Computed values

transition-state theory on optB88-vdW//r²SCAN+rVV10 predicts that the reaction RuO4 → RuO4* (in which the surface's Si-N bond parts) at a full inhibitor layer of 2,2,6,6-tetramethyl-3,5-heptanedione (enol) (bound by Hthd + NH2* → C11H19O2* + NH3; 1.7 per nm²), less one molecule per cell, on non-crystalline Si3N4 with 4.3 surface NH2 and 4.3 surface NH per square nanometer (1.16 nm² supercell, gas pressure 10 Pa) (remark: not checked against measurements; from a constrained structure, not a true saddle; its edge-sharing tetrahedra may be unusually reactive; one patch of a glass that a learned potential made; the final products' energy is unknown; the reference layer relaxed to a lower form; the slab has a lower form; with estimated vibrations) has a log10 of the net turnover frequency in s⁻¹ at 150 °C, neglecting competing reactions of -42.4, a log10 of the net turnover frequency in s⁻¹ at 250 °C, neglecting competing reactions of -34.1 and a log10 of the net turnover frequency in s⁻¹ at 350 °C, neglecting competing reactions of -28.5. transition-state theory on optB88-vdW//r²SCAN+rVV10 predicts that the reaction TaCl5 → TaCl4* + Cl* at a full inhibitor layer of aniline (bound by aniline → C6H6N* + ½ H2; 5.4 per nm²), less one molecule per cell, on bare Cu(111) surface (1.48 nm² supercell, gas pressure 10 Pa) (remark: not checked against measurements; from a constrained structure, not a true saddle; the product can fall back, so it assumes a further step that takes 1 s; the top may be a constrained point on the way into the layer; with estimated vibrations) has a log10 of the net turnover frequency in s⁻¹ at 250 °C, neglecting competing reactions of -30.0, a log10 of the net turnover frequency in s⁻¹ at 400 °C, neglecting competing reactions of -26.2 and a log10 of the net turnover frequency in s⁻¹ at 550 °C, neglecting competing reactions of -23.7. transition-state theory on optB88-vdW//r²SCAN+rVV10 gives the reaction Mo(NtBu)2(NMe2)2 → Mo(NtBu)2(NMe2)* + NMe2* (Mo(NtBu)2(NMe2)2 = bis(tert-butylimido)bis(dimethylamido)molybdenum) at a full inhibitor layer of acetylacetone (enol) (bound by Hacac → C5H7O2* + ½ H2; 3.3 per nm²) on bare Mo(110) surface (1.54 nm² supercell, gas pressure 10 Pa) (remark: not checked against measurements; from a constrained structure, not a true saddle; the final products' energy is unknown; with estimated vibrations) a log10 of the net turnover frequency in s⁻¹ at 150 °C, neglecting competing reactions of -62.6, a log10 of the net turnover frequency in s⁻¹ at 250 °C, neglecting competing reactions of -52.1 and a log10 of the net turnover frequency in s⁻¹ at 350 °C, neglecting competing reactions of -44.9. transition-state theory on HSE06-D3(BJ)//r²SCAN+rVV10 gives the reaction O-[C4H12NSi]* + HfCl4 → O-HfCl3* + [C4H12NSi]Cl at a full inhibitor layer of bis(dimethylamino)dimethylsilane (bound by SiMe2(NMe2)2 + H* → SiC4H12N* + C2H7N; 2.1 per nm²), less one molecule per cell, on a-SiO2 slab with 4.1 surface OH per nm² (1.45 nm² supercell, gas pressure 10 Pa) (remark: not checked against measurements; one patch of a glass that a learned potential made; the reference layer relaxed to a lower form; the slab has a lower form; with estimated vibrations) a log10 of the net turnover frequency in s⁻¹ at 150 °C, neglecting competing reactions of -9.2, a log10 of the net turnover frequency in s⁻¹ at 250 °C, neglecting competing reactions of -7.1 and a log10 of the net turnover frequency in s⁻¹ at 350 °C, neglecting competing reactions of -6.1. transition-state theory on r²SCAN+rVV10 predicts that the reaction [C2H3O2]* + Mo(MeCp)(CO)2(NO) → [C2H3O2]Mo(MeCp)(CO)(NO)* + CO (Mo(MeCp)(CO)2(NO) = dicarbonyl(methylcyclopentadienyl)(nitrosyl)molybdenum) at a full inhibitor layer of acetic acid (bound by AcOH → C2H3O2* + ½ H2; 5.6 per nm²) on bare TiN(100) (1.78 nm² cell, gas at 10 Pa) (remark: not checked against measurements; a higher saddle may lie on the way; an unconfirmed saddle; other bonds change too; with estimated vibrations) has a log10 of the net turnover frequency in s⁻¹ at 150 °C, neglecting competing reactions of -24.1, a log10 of the net turnover frequency in s⁻¹ at 250 °C, neglecting competing reactions of -20.2 and a log10 of the net turnover frequency in s⁻¹ at 350 °C, neglecting competing reactions of -17.5. transition-state theory on optB88-vdW//r²SCAN+rVV10 predicts that the reaction [CH3O3S]* + Ru(tmm)(CO)3 → [CH3O3S]Ru(tmm)(CO)2* + CO (Ru(tmm)(CO)3 = tricarbonyl(trimethylenemethane)ruthenium) at a full inhibitor layer of methanesulfonic acid (bound by MeSO3H → CH3SO3* + ½ H2; 5.7 per nm²), less one molecule per cell, on bare Ru(0001) surface (1.57 nm² supercell, gas pressure 10 Pa) (remark: not checked against measurements; with estimated vibrations) has a log10 of the net turnover frequency in s⁻¹ at 150 °C, neglecting competing reactions of -8.1, a log10 of the net turnover frequency in s⁻¹ at 250 °C, neglecting competing reactions of -6.8 and a log10 of the net turnover frequency in s⁻¹ at 350 °C, neglecting competing reactions of -5.9. transition-state theory on HSE06-D3(BJ)//r²SCAN+rVV10 gives the reaction O-H* + MoO2Cl2 → O-MoO2Cl* + HCl at a full inhibitor layer of aniline (bound by aniline + OH* → C6H6N* + H2O; 4.5 per nm²), less one molecule per cell, on a-Al2O3 slab with 7.2 surface OH per nm² (1.11 nm² supercell, gas pressure 10 Pa) (remark: not checked against measurements; a structure isn't fully relaxed; from a constrained structure, not a true saddle; one patch of a glass that a learned potential made; the slab has a lower form; with estimated vibrations) a log10 of the net turnover frequency in s⁻¹ at 250 °C, neglecting competing reactions of -2.9, a log10 of the net turnover frequency in s⁻¹ at 400 °C, neglecting competing reactions of -2.5 and a log10 of the net turnover frequency in s⁻¹ at 550 °C, neglecting competing reactions of -2.2. transition-state theory on optB88-vdW//r²SCAN+rVV10 gives the reaction [C6H5N]H* + Hf(NMe2)4 → [C6H5N]Hf(NMe2)3* + HNMe2 (Hf(NMe2)4 = tetrakis(dimethylamido)hafnium) at a full inhibitor layer of aniline (bound by aniline + OH* → C6H6N* + H2O; 2.3 per nm²), less one molecule per cell, on hydroxylated m-ZrO2(-111) with 4.5 × 10¹⁴ bridging OH/cm² (1.33 nm² supercell, gas pressure 10 Pa) (remark: not checked against measurements; from a constrained structure, not a true saddle; the top may be a constrained point on the way into the layer; with estimated vibrations) a log10 of the net turnover frequency in s⁻¹ at 150 °C, neglecting competing reactions of 3.3, a log10 of the net turnover frequency in s⁻¹ at 250 °C, neglecting competing reactions of 1.3 and a log10 of the net turnover frequency in s⁻¹ at 350 °C, neglecting competing reactions of -0.2. transition-state theory on r²SCAN+rVV10 gives the reaction O-[C5H13O2Si]* + MoO2Cl2 → O-MoOCl2(O[C5H13O2Si])* at a full inhibitor layer of trimethoxy(propyl)silane (bound by Si(nPr)(OMe)3 + H* → SiC5H13O2* + CH4O; 2.0 per nm²), less one molecule per cell, on a-TiO2 slab with 4.1 surface OH per nm² (1.46 nm² supercell, gas pressure 10 Pa) (remark: not checked against measurements; from a constrained structure, not a true saddle; one patch of a glass that a learned potential made; other bonds change too; the product can fall back, so it assumes a further step that takes 1 s; with estimated vibrations) a log10 of the net turnover frequency in s⁻¹ at 250 °C, neglecting competing reactions of -6.7, a log10 of the net turnover frequency in s⁻¹ at 400 °C, neglecting competing reactions of -8.2 and a log10 of the net turnover frequency in s⁻¹ at 550 °C, neglecting competing reactions of -9.2. transition-state theory on optB88-vdW//r²SCAN+rVV10 gives the reaction O-H* + HfCp2Me2 → O-Hf(C5H5)2Me* + CH4 (HfCp2Me2 = bis(cyclopentadienyl)dimethylhafnium) at a full inhibitor layer of trimethoxy(propyl)silane (bound by Si(nPr)(OMe)3 + H* → SiC5H13O2* + CH4O; 2.5 per nm²) on a-HfO2 slab with 6.7 surface OH per nm² (1.19 nm² supercell, gas pressure 10 Pa) (remark: not checked against measurements; from a constrained structure, not a true saddle; one patch of a glass that a learned potential made; the final products' energy is unknown; with estimated vibrations) a log10 of the net turnover frequency in s⁻¹ at 150 °C, neglecting competing reactions of -39.0, a log10 of the net turnover frequency in s⁻¹ at 250 °C, neglecting competing reactions of -32.1 and a log10 of the net turnover frequency in s⁻¹ at 350 °C, neglecting competing reactions of -27.3. transition-state theory on optB88-vdW//r²SCAN+rVV10 predicts that the reaction Hf(NMe2)4 → C8H23HfN4* + H* (by C-H scission; Hf(NMe2)4 = tetrakis(dimethylamido)hafnium) on bare Pt(111) surface (1.07 nm² supercell, gas pressure 10 Pa) (remark: r2SCAN+rVV10 missed its lab check on sticking probabilities; assumes that the H is carried off; its electronic state is in doubt) has a log10 of the net turnover frequency in s⁻¹ at 150 °C, neglecting competing reactions of 4.1, a log10 of the net turnover frequency in s⁻¹ at 250 °C, neglecting competing reactions of 4.1, a log10 of the net turnover frequency in s⁻¹ at 350 °C, neglecting competing reactions of 4.0 and a log10 of the net turnover frequency in s⁻¹ at 450 °C, neglecting competing reactions of 4.0. transition-state theory on r²SCAN+rVV10 gives the reaction SiCl4 → SiCl3* + Cl* on amorphous Si2N2O (1.7 NH2/nm², 3.4 OH/nm², 3.4 NH/nm²) (1.18 nm² supercell, gas pressure 10 Pa) (remark: this method missed its lab check on sticking probabilities; its edge-sharing tetrahedra may be unusually reactive; one patch of a glass that a learned potential made; the product can fall back, so it assumes a further step that takes 1 s; the slab has a lower form; with estimated vibrations) a log10 of the net turnover frequency in s⁻¹ at 150 °C, neglecting competing reactions of -3.1, a log10 of the net turnover frequency in s⁻¹ at 250 °C, neglecting competing reactions of -2.7, a log10 of the net turnover frequency in s⁻¹ at 350 °C, neglecting competing reactions of -3.1 and a log10 of the net turnover frequency in s⁻¹ at 450 °C, neglecting competing reactions of -4.5. transition-state theory on r²SCAN+rVV10 predicts that the reaction Ru(dmbd)(CO)3 → C9H9O3Ru* + H* (by C-H scission; Ru(dmbd)(CO)3 = tricarbonyl(2,3-dimethylbutadiene)ruthenium) on bare C54-TiSi2(001) (1.57 nm² cell, gas at 10 Pa) (remark: this method missed its lab check on sticking probabilities; assumes that the H is carried off; other bonds change too; the slab has a lower form) has a log10 of the net turnover frequency in s⁻¹ at 150 °C, neglecting competing reactions of -0.9, a log10 of the net turnover frequency in s⁻¹ at 250 °C, neglecting competing reactions of 1.5, a log10 of the net turnover frequency in s⁻¹ at 350 °C, neglecting competing reactions of 3.1 and a log10 of the net turnover frequency in s⁻¹ at 450 °C, neglecting competing reactions of 3.9. transition-state theory on rev-vdW-DF2//r²SCAN+rVV10 predicts that the reaction Mo(PhEt)2 → C16H19Mo* + H* (by C-H scission; Mo(PhEt)2 = bis(ethylbenzene)molybdenum) at a full inhibitor layer of ethanol (bound by EtOH → C2H5O* + ½ H2; 6.7 per nm²), less one molecule per cell, on bare W(110) surface (1.48 nm² supercell, gas pressure 10 Pa) (remark: not checked against measurements; an unconfirmed saddle; assumes that the H is carried off; the inhibitors move aside, over an unknown barrier; the reference layer relaxed to a lower form; with estimated vibrations) has a log10 of the net turnover frequency in s⁻¹ at 150 °C, neglecting competing reactions of -12.6, a log10 of the net turnover frequency in s⁻¹ at 250 °C, neglecting competing reactions of -10.8 and a log10 of the net turnover frequency in s⁻¹ at 350 °C, neglecting competing reactions of -9.5.